Calculated properties

| crystal | symmetry | case | functional | remark | result |
|---|---|---|---|---|---|
| intermetallic LaY | R3m | (11-20)-oriented surface, slab thickness = 7.4 Å | DFT (r2SCAN) | - | E_vac − EF 2.8 eV |
| MgSnAs2 | R3m | - | DFT-PBE | doubtful | DOS near EF (about ±0.2 eV) 0.077 states/eV per atom |
| YCoC2 (yttrium cobalt carbide) | Amm2 | (010)-oriented surface, slab thickness = 9.0 Å | revPBE | doubtful: it includes the strain energy of another functional's geometry | surface energy per unit area 2.1 J m-2 |
| Na2FeZnAs2 (sodium iron zinc arsenide) | P-4m2 | - | DFT-PBE | not the ground state | calculated energy band gap 0.0 eV |
| intermetallic IrRh | Pmmm | (110)-oriented surface, slab thickness = 4.4 Å | MS2 | doubtful: it includes the strain energy of another functional's geometry | surface energy per unit area 2.7 J m-2 |
| scheelite SrWO4 | I41/a | N substituting for O, 12.5% N | DFT-PBEsol | - | calculated largest eigenvalue gap in the neighborhood of the Fermi level 2.888 eV; calculated electronic gap between occupied and empty levels 0.345 eV |
| YSb (yttrium antimonide) | F-43m | Y-site Zr (Zr_Y), 1 out of 16 | DFT (r2SCAN) | - | substitutional energy 1.9 eV |
| Sn3CSi8 | C222 | - | PET-OMat-S (machine-learned potential) | - | atomic volume 21 Å³ per atom |
| ordered Hf0.5Zr0.5N | P4/mmm | (110)-oriented surface, slab thickness = 4.6 Å | DFT-PBE | - | DOS near EF (about ±0.2 eV) 0.512 states/eV per atom |
| YAl2N3 (yttrium aluminum nitride) | P-3m1 | neutral antisite N on the Al sublattice (N_Al), vs. pure elements, 24 atoms/cell | PET-OMat-S (machine-learned potential) | - | formation energy 8.6 eV |
| NiLaBP | P4/nmm | (100)-oriented surface, slab thickness = 10.1 Å | DFT (r2SCAN) | - | surface energy per unit area 1.2 J m-2 |
| Ga5As4Sb | Cm | neutral Ga vacancy (site 1 of 5), 30-atom cell | PBEsol+D3 | doubtful: the moment doesn't fit the electron count, so bands are partly filled on this k-mesh | total magnetic moment per cell 0.555 μ_B; largest local spin magnetic moment μ_spin 0.059 μ_B |
| Ta3Mo3N4 (tantalum molybdenum nitride) | P4mm | - | SevenNet-l3i5 (machine-learned potential) | - | E_f -0.8 eV atom⁻¹ |
| ZnSnN2 (zinc tin nitride) | P-6m2 | (11-20)-oriented surface, slab thickness = 3.7 Å | DFT-PBE | - | DOS near EF (about ±0.2 eV) 0.234 states/eV per atom |
| ZrTiNTe2 | - | Zr-site vanadium in a sheet, 1 out of 7 | r²SCAN+D3(BJ) | - | DOS near EF (about ±0.4 eV) 0.413 states/eV per atom |
| ordered InSe0.5S0.5 | Cm | - | PBE+D3(BJ) | - | length of lattice vector a 16.48 Å; cell parameter along the b axis 3.948 Å; unit-cell parameter c 13.67 Å; crystal density 5.135 g/cc; average distance from each atom to its closest neighbor 2.576 Å; cell angle beta (conventional cell) 97.95 deg |